DFT results

Within LDA on rescaled PBEsol geometries, the [011] step on the (100) surface of Co (cobalt) (space group Fm-3m) (non-reconstructed (7 -1 1) vicinal slab, 1 ML step height, 8.6 Å terrace width) (remark: the same calculation in r2SCAN+rVV10 missed its lab check) is found to have a step formation energy E_step per unit cell along the step of 215 meV and a step line energy of 88.7 meV/Å.